{"compound": "ThBa2GeO6", "space_group": "P6_3/mmc", "method": "r2SCAN", "mass density [g/cm³]": 7.09, "cohesive energy (E_coh) [eV/atom]": 6.11}